Task: estimate the r²SCAN, from the Fermi surface result for Sc3As2Se in #71.
Answer: mean plasma frequency 3.99 eV

Task: estimate the r²SCAN, from the Fermi surface result for GeCl3 in #167.
Answer: mean plasma frequency 2.42 eV

Task: estimate the r²SCAN, from the Fermi surface result for WRuB4 in P-6m2.
Answer: mean plasma frequency 5.10 eV

Q: What does r²SCAN, from the Fermi surface give for Zr5Cu4 intermetallic in #139?
A: The mean plasma frequency is 3.15 eV.

Task: estimate the r²SCAN, from the Fermi surface result for CdAl3Sb4 (cadmium aluminum antimonide) in #121.
Answer: mean plasma frequency 2.99 eV

Q: What does r²SCAN, from the Fermi surface give for AlSiC2 in P-4m2?
A: The mean plasma frequency is 4.47 eV.

Q: What does r²SCAN, from the Fermi surface give for Cu3SeS2 in #166?
A: The mean plasma frequency is 3.98 eV.

Q: What does r²SCAN+rVV10, from the Fermi surface give for TlSrSn2O6 (thallium strontium tin oxide) in #225?
A: The mean plasma frequency is 2.54 eV.

Q: What does r²SCAN, from the Fermi surface give for Sc3HfN4 in Pm-3m?
A: The mean plasma frequency is 5.06 eV.

Q: What does r²SCAN+rVV10, from the Fermi surface give for Nb3Te4 (niobium telluride) in #176?
A: The mean plasma frequency is 1.61 eV.

Task: estimate the r²SCAN, from the Fermi surface result for Ca2TiNbO6 (calcium titanium niobium oxide) in #14.
Answer: mean plasma frequency 3.17 eV

Task: estimate the r²SCAN, from the Fermi surface result for Ir2Al3 intermetallic in #139.
Answer: mean plasma frequency 3.23 eV